Within r²SCAN, Nb$_{3}$Ta$_{4}$ (space group P6/mmm) (-1.2% equibiaxial strain in (0001)) is found to have a cell volume per atom of 18.2 Å³ per atom.

AuMgBa (space group P-6m2) was studied in r²SCAN, where its cell volume per atom equals 31.5 Å³ per atom.